Calculated properties

crystal & space group & case & theory & result \\
\hline
T′-La$_{2}$CuO$_{4}$ & I4/mmm, no. 139 & Pd$_{Cu}$ center, 1 in 5 & r2SCAN & mean density of states in a window of roughly ±0.4 eV centred on E$_{F}$ 0.169 states/eV per atom \\
nickel tin antimonide Ni$_{2}$SnSb & P$\bar{6}$m2, no. 187 & - & r2SCAN+rVV10 & mean density of states in a window of roughly ±0.4 eV centred on E$_{F}$ 0.460 states/eV per atom \\
LaRhNiSnSb & P4/nmm, no. 129 & - & AM05 & mean density of states in a window of roughly ±0.4 eV centred on E$_{F}$ 0.606 states/eV per atom \\
indium telluride In$_{3}$Te$_{4}$ & R$\bar{3}$m, no. 166 & Cr$_{In}$ center (site 1 of 2), 1 in 12 & rVV10 & mean density of states in a window of roughly ±0.4 eV centred on E$_{F}$ 0.363 states/eV per atom; spin polarization around the Fermi energy 1.57 %; net μ$_{spin}$ per cell 3.215 μ_B; maximum local spin moment 3.163 μ_B \\
intermetallic Ag$_{5}$Al$_{7}$ & Pm, no. 6 & neutral C$_{i}$ center, 24-atom cell & r2SCAN+D3(BJ) & mean density of states in a window of roughly ±0.4 eV centred on E$_{F}$ 0.271 states/eV per atom \\
zirconium aluminum tin antimonide Zr$_{10}$AlSnSb$_{4}$ & I422, no. 97 & Cd$_{Sb}$ center, 12.5% Cd & r2SCAN & mean density of states in a window of roughly ±0.4 eV centred on E$_{F}$ 0.702 states/eV per atom \\
TiV3C2P2 & P3m1 & S substituting for P (next to 3 Ti and 3 V), 1 in 8 & optB88-vdW & mean density of states in a window of roughly ±0.4 eV centred on E$_{F}$ 0.429 states/eV per atom \\
intermetallic Au$_{3}$Ag$_{4}$Sn$_{2}$ & C2/m, no. 12 & neutral V$_{Au}$ center (next to 6 Ag, 3 Au and 3 Sn), 36-atom cell & HSE06 & mean density of states in a window of roughly ±0.4 eV centred on E$_{F}$ 0.266 states/eV per atom \\
intermetallic Ca$_{4}$Cu & P$\bar{1}$, no. 2 & neutral V$_{Ca}$ center (10-fold site), 30-atom cell & HSE06 & mean density of states in a window of roughly ±0.4 eV centred on E$_{F}$ 0.732 states/eV per atom \\
intermetallic YAgIn$_{5}$ & P4/mmm, no. 123 & Al$_{In}$ center (12-fold site), 10% Al & PBEsol & mean density of states in a window of roughly ±0.4 eV centred on E$_{F}$ 0.399 states/eV per atom \\
ordered SrGa$_{0.5}$Al$_{3.5}$ & P$\bar{4}$m2, no. 115 & - & BEEF-vdW & mean density of states in a window of roughly ±0.4 eV centred on E$_{F}$ 0.263 states/eV per atom \\
palladium copper arsenide Pd$_{4}$Cu$_{3}$As & I4/mmm, no. 139 & neutral Pd$_{Cu}$ center (next to 1 As, 5 Cu and 8 Pd), 32-atom cell & PBEsol & mean density of states in a window of roughly ±0.4 eV centred on E$_{F}$ 0.431 states/eV per atom \\